Computed values

(001)-oriented tetragonal ScAu4 surface in No. 87, 4.0 Å thick film / r2SCAN+SOC / DOS within ~0.2 eV of EF: 0.480 states/eV per atom